cubic indium(III) oxide, defect pair of a gallium dopant on an indium site and an aluminum dopant on an indium site, charge +1, spin 1/2, on the In site with 6 O at a mean 2.18 Å and the In site with 6 O at a mean 2.19 Å, about C1 symmetry, nucleus: In with 6 O at 2.12 to 2.35 Å, 2.35 Å from the atom with the most spin | PBEsol on HSE06 geometries (remark: the isotropic part lacks core polarization) | A_iso(¹¹⁵In): -44.8 MHz | ¹¹⁵In dipolar hyperfine coupling T (A∥ = A_iso + 2T): -2.04 MHz
interstitial O near the interface of SiO2 on the polar faces of 4H-SiC, 5.0 Å into the amorphous SiO2 from interface 2, the C face, (000-1), of 4H-SiC against SiO2, bonded to 2 Si at charge 0, bonded to 2 Si at charge -2, Fermi level at the VBM of 4H-SiC, against O2 molecules | HISS (remark: one site in one model; its depth differs with its charge; not checked against measurements) | formation energy of the -1 charge state: 3.69 eV
diamond-cubic germanium (Fd-3m), substitutional palladium, M_tot = 1 μ_B at q = +1, M_tot = 0 μ_B at q = 0 | HISS (remark: the spin is unsure; this method missed its lab check) | ε(+/0) − Ev: 0.11 eV | donor ionization energy (+/0): 0.95 eV
OH-terminated m-ZrO2(-111) (4.5 bridging OH nm⁻²), O atom (bonded to C; accepting an H bond from O; one of 5 alike) of intact adsorbed dicobalt hexacarbonyl tert-butylacetylene, θ = 0.75 nm⁻² | HSE06 ΔSCF on r2SCAN+rVV10 geometries (remark: its lab check passed, but had no case like this; at best metastable, as a reacted form is lower; less sure, as electrons probably drifted into a level that the hole pulls down) | O 1s BE (vs. E_vac of the adsorbate-free surface, one-point calibration to experiment): 538.88 eV | EB(O 1s) − EB(substrate O 1s): 4.25 eV
indium gallium oxide (amorphous, 1 In per 5 Ga), Ga atom (bonded to 5 O; 2.59 Å from the defect) at interstitial H (charge +1; as a hydroxyl; nearest metals Ga at 2.5 Å, In at 2.6 Å, Ga at 2.6 Å, In at 2.6 Å and Ga at 2.7 Å) | r²SCAN (remark: not checked against measurements; a learned potential made the glass; without the cell's charged background, about 0.2 eV higher per unit of positive charge; with the core hole its sign may differ) | Ga 1s binding energy shift in the initial-state approximation, relative to the Ga mean in the pristine film: 0.43 eV | initial-state Ga 1s core-level shift (CLS) from the same atom's binding energy in the pristine structure: 0.17 eV
amorphous indium gallium zinc oxide with an atomic ratio of In:Ga:Zn = 2:1:2, Ga atom (bonded to 4 O; 3.50 Å from the defect) at interstitial H (charge -1; as a hydroxyl; nearest metals Zn at 2.3 Å, Zn at 2.4 Å, In at 2.4 Å, Zn at 2.5 Å and Ga at 3.3 Å) | r²SCAN (remark: not checked against measurements; a learned potential made the glass; it may ionize in a larger cell; metals trap two of the electrons, and in HSE06 such forms are almost never as stable as charge +1; without the cell's charged background, about 0.2 eV higher per unit of positive charge; with the core hole its sign may differ) | Ga 1s binding energy shift in the initial-state approximation, relative to the Ga mean in the pristine film: 0.13 eV | initial-state Ga 1s core-level shift (CLS) from the same atom's binding energy in the pristine structure: -0.18 eV
gallium zinc oxide (amorphous, 1 Ga per 2 Zn), O atom (bonded to 1 Ga and 2 Zn at 1.81 to 1.96 Å), undefected host, quenched structure no. 3 | r2SCAN with semicore states (remark: such values missed their lab check; a learned potential made the glass) | ¹⁷O quadrupolar coupling constant C_Q: 4.33 MHz
diffusion of the pair of substitutional S and a vacancy on Ir sites along the Σ5 (310)[001] symmetric tilt grain boundary in CsCl-type IrAl | RPBE (remark: not checked against measurements; a lower path may exist) | Em along [001]: 2.23 eV
hexagonal gallium nitride, defect pair of a magnesium dopant on a gallium site and a cadmium dopant on a gallium site, M_tot = 1 μ_B at q = -1, M_tot = 0 μ_B at q = -2 | DD-r2SCAN + one-dimensional multiphonon theory with HSE06 coupling (remark: the pair isn't bound at some charges; from an extrapolated curve; other routes probably dominate; such values missed their lab check badly, and real capture can be far faster) | σp(T = 300 K) for direct multiphonon capture of a hole at a defect of charge -2: 1.7e-18 cm²
monoclinic hafnia, defect pair of a tungsten dopant on a hafnium site and a magnesium dopant on a hafnium site, charge -2, spin 1, about C1 symmetry, nucleus: Hf with 7 O at 2.04 to 2.24 Å, 3.42 Å from the atom with the most spin | HSE06 (remark: hardly checked against measurements for such a metal; the isotropic part lacks core polarization) | ¹⁷⁷Hf isotropic hyperfine parameter a_iso: 5.22 MHz | ¹⁷⁷Hf dipolar HFC A_dip (A∥ = A_iso + 2A_dip): 0.17 MHz
gaseous SiCl2(CO), name: carbonyldichlorosilicon | binary-encounter-Bethe (BEB) theory on G0W0 levels//ωB97X-D3(BJ) (remark: this method missed its lab check) | maximum total ionisation cross section by electron impact: 13.1 Å²
2×1-reconstructed clean Ge(001), reaction H2O(g) → OH* + H* (dissociative adsorption; OH goes to the Sn atom and H to the Ge atom) at neighbouring atoms of two dimers in one row (bare Ge and bare Sn), A = 2.56 nm² per surface cell | r2SCAN+rVV10 | zero-point vibrational energy (ZPVE) correction to the barrier height, measured from the adsorbed state: -0.17 eV | ΔZPE of the transition state relative to the separated reactants: -0.08 eV | zero-point energy correction to the adsorption energy before reaction: 0.09 eV | ΔE_ZPE of the product state, referenced to the separated reactants: -0.03 eV
Ag at the coincidence interface of Mo(110) with β-Si3N4(0001), one solute atom per 1.05 nm², matched at 15:2 surface cells, rotated by 19.5°, Si3N4 strained by 3.6% and 1.5% | r²SCAN (remark: not checked against measurements; an idealized interface, with no sites tried inside the Si3N4; the fracture surfaces are metastable) | surface segregation energy E_seg^surf relative to substitution in bulk Mo, solute on the Mo fracture surface (negative if bound): -1.92 eV
amorphous indium gallium zinc oxide with an atomic ratio of In:Ga:Zn = 2:3:1, In atom (bonded to 6 O; 3.30 Å from the defect) at an O vacancy with one H 5.5 Å away (charge +1; as H on metal; the missing O was bonded to 1 In and 2 Ga; the metals nearest to the vacant site are Ga at 1.8 Å, Ga at 2.1 Å, In at 2.3 Å, Ga at 2.8 Å and Ga at 3.3 Å) | LAK on r2SCAN geometries (remark: such values missed their lab check, which had only other elements; a learned potential made the glass) | ¹¹⁵In NQCC (C_Q): -244 MHz
amorphous indium gallium zinc oxide with an atomic ratio of In:Ga:Zn = 10:1:1, O atom (neighbours In at 2.08 Å (which has 5 O), In at 2.18 Å (5 O), In at 2.27 Å (4 O), In at 2.35 Å (5 O); 2.91 Å from the defect) at an O vacancy holding two H (charge 0; as two H on metals; the missing O was bonded to 2 In and 1 Ga; nearest metals In at 1.8 Å, In at 2.1 Å, Ga at 2.9 Å, In at 3.2 Å and In at 3.5 Å) | r²SCAN (remark: such values missed their lab check; a learned potential made the glass) | ¹⁷O quadrupolar coupling constant C_Q: 2.30 MHz | electric-field-gradient (EFG) asymmetry η: 0.61
vapor-phase ligand metathesis of PtF6 with In(CH3)3 giving Pt(CH3)F5 and In(CH3)2F | transition-state theory with Eckart tunneling on PBE0-D3(BJ)//ωB97X-D3(BJ) (remark: not checked against measurements; in ωB97M-V at 300 °C it's limited by collisions, so only an upper bound; one step's saddle wasn't found in DFT; overstated, as the saddle lies below the reactants; the pair may be trapped as a complex; strong spin-orbit coupling is left out) | base-10 logarithm of the limiting high-pressure rate constant k∞ in cm³ molecule⁻¹ s⁻¹ at 100 °C: -9.7 | base-10 logarithm of the limiting high-pressure rate constant k∞ in cm³ molecule⁻¹ s⁻¹ at 200 °C: -9.6 | base-10 logarithm of the limiting high-pressure rate constant k∞ in cm³ molecule⁻¹ s⁻¹ at 300 °C: -9.6 | base-10 logarithm of the limiting high-pressure rate constant k∞ in cm³ molecule⁻¹ s⁻¹ at 400 °C: -9.5
phosphorus solute at the Σ11[1-10](113) symmetrical tilt grain boundary in face-centered cubic silver, areal solute density 1/0.70 nm⁻² | PBEsol (remark: only its sign in r2SCAN was checked against measurements) | effect of solute on work of separation, per solute atom, Rice-Wang (positive = cohesion-enhancing, negative = embrittling), ground-state solute site on either fracture surface: -0.67 eV
zinc-blende AlP (F-43m), I on P's site | r2SCAN with HSE06 band edges (remark: a charge may not be stable) | ε(2+/+) − Ev: 1.89 eV | Ec − ε(2+/+): 0.39 eV | ε(+/0) − Ev: 2.13 eV | donor ionization energy (+/0): 0.15 eV
O vacancy near the interface of orthorhombic Hf0.5Zr0.5O2(100) on amorphous Al2O3, z = 0.7 Å into a-Al2O3 (z = 0 at interface 1), bonding neighbors: 2 Al, 1 Hf | r²SCAN (remark: one site in one model; the glass itself may hold the carrier; the same calculation in HSE06 missed its lab check) | (+1/0) charge transition level above the VBM of orthorhombic Hf0.5Zr0.5O2: 4.04 eV
Al7BN8 (Cm), platinum dopant on a boron site, alloy with an ordered atomic arrangement | DD-RSH-CAM | nearest-neighbor Pt-N distance (charge state +3): 1.91 Å | platinum displacement from the lattice site in the +3 charge state: 0.28 Å | nearest-neighbor Pt-N distance (charge state +2): 1.97 Å | platinum displacement from the lattice site in the +2 charge state: 0.30 Å | nearest-neighbor Pt-N distance (charge state +1): 2.03 Å | platinum displacement from the lattice site in the +1 charge state: 0.26 Å
Si0.5Ge0.5(100) in which the dimer Si carries OH and the dimer Ge carries H, alternating sides along the row, band of the Si-O stretch of OH bonded to Si (mixed with the bend of OH bonded to Si; motion of the slab's own bonds; one mode per cell) at the reacting site after the step O-H* + Hf(NMe2)4 → O-Hf(NMe2)3* + HNMe2, in-plane cell area of 1.2 nm² | PBEsol (remark: not checked against measurements; one random arrangement of the alloy; the product may have lower forms; rough, from few k-points) | infrared band strength per cell, summed over the two in-plane axes: 29 km/mol
one Pb atom on free-standing monolayer 1H-MoTe2 with one Mo vacancy | HSE06+rVV10 on r2SCAN+rVV10 geometries (remark: not checked against measurements; leaving the opening costs more) | penetration barrier through the sheet from the most stable site: 1.71 eV
loss of one H atom from adsorbed CH3C(CH2)NH to the Hf/N-terminated HfN(100) surface, leaving CH2C(CH2)NH* and H* | harmonic transition-state theory on r2SCAN+rVV10//rev-vdW-DF2 (remark: the same calculation in rev-vdW-DF2 missed its lab check on barriers) | log10(kf/s⁻¹) at 200 °C: 1.7 | log10(kf/s⁻¹) at 300 °C: 3.5 | log10(kf/s⁻¹) at 400 °C: 4.8 | log₁₀(k_−1/s⁻¹), reverse step, per site with θ = 1 for each reacting adsorbate, T = 300 °C: -0.5
amorphous indium gallium zinc oxide with an atomic ratio of In:Ga:Zn = 5:1:6, In atom (bonded to 5 O; 3.55 Å from the defect) at interstitial H (charge -1; as H on metal; nearest metals Zn at 1.6 Å, Zn at 1.7 Å, In at 3.1 Å, In at 3.4 Å and Zn at 3.4 Å) | r²SCAN (remark: not checked against measurements; a learned potential made the glass; usually not the lowest form at this charge; includes a lasting rearrangement of the glass; without the cell's charged background, about 0.2 eV higher per unit of positive charge; with the core hole its sign may differ) | In 1s binding energy shift in the initial-state approximation, relative to the In mean in the pristine film: 0.11 eV | initial-state In 1s core-level shift (CLS) from the same atom's binding energy in the pristine structure: -0.23 eV